[r2SCAN+rVV10] α-quartz SiO2(0001) with 9.7 geminal silanols per nm², etch step (*O)Si(OH)3 + H2O(g) + H2O(g) → *OH + H2O(g) + Si(OH)4(g) (H2O breaking the last Si-O back bond, with a second H2O as the proton's relay; once the site has reacted with 1 H2O), 1.44 nm² cell: lower bound on the transition state's imaginary frequency = 528 cm-1